Simulation summary

| Formula | Symmetry | Method | Elastic constant (C46) [GPa] |
|---|---|---|---|
| SrAg2FeF8 | P2/m, monoclinic | r2SCAN+U | -3.0 |